DFT results

K4RbF5(010) slab [C2/m], 7.6 Å thick layer by DFT-r2SCAN → calculated lowest direct band-gap energy E_dir 5.448 eV
orthorhombic Ba2SiO4 [Pnma], In substituting for Si, 1 in 4 by DD-RSH-CAM (remark: doubtful: a hybrid seldom loses a moment, so this one has probably kept a false state from its start) → calculated largest energy gap near the Fermi level 4.201 eV, calculated gap between the highest occupied and lowest unoccupied levels 0.000 eV, total spin moment m_s of the cell 0.000 Bohr magnetons, maximum site-projected spin moment 0.000 Bohr magnetons